Calculated properties

Task: estimate the r2SCAN+rVV10 result for an isolated slab with 7 metal-atom layers built from bulk P21/c ZrO2 in the (010) orientation (bare) (remark: not checked against measurements).
Answer: γ_surf (mean of both faces) 1.63 J/m², excess energy over the monoclinic bulk crystal (space group P21/c) 389.7 meV per cation and magnitude of the vacuum potential step across the slab 0.00 eV

Task: estimate the LDA on r2SCAN+rVV10 geometries result for an unsupported 4-cation-layer (100) slab cleaved from ferroelectric o-HfO2 (Pca21) (polar axis c, with 2 × (O replaced by 2 F) on each face per 25 Å² cell) (remark: not checked against measurements).
Answer: γ_surf (mean of both faces, relative to the crystal and free HF and H2O at 0 K) -1.15 J/m², excess energy over the bulk monoclinic (P21/c) polymorph and free HF and H2O molecules at 0 K -403.1 meV per cation, relative energy of the parent bulk polymorph, referenced to bulk monoclinic P21/c 48.6 meV per cation, total-energy change per oxygen atom of the bare film replaced by 2 F, with uptake of HF and release of H2O (exothermic if negative) -2.386 eV and magnitude of the vacuum potential step across the slab 0.00 eV

Q: What does LDA on r2SCAN+rVV10 geometries give for an isolated slab with 2 metal-atom layers built from bulk P21/c Hf0.5Zr0.5O2 in the (-111) orientation (Hf and Zr in alternate planes, bare) (remark: not checked against measurements)?
A: The γ_surf (mean of both faces) is 1.31 J/m², the excess energy over the monoclinic bulk crystal (space group P21/c) is 900.4 meV per cation and the magnitude of the vacuum potential step across the slab is 0.06 eV.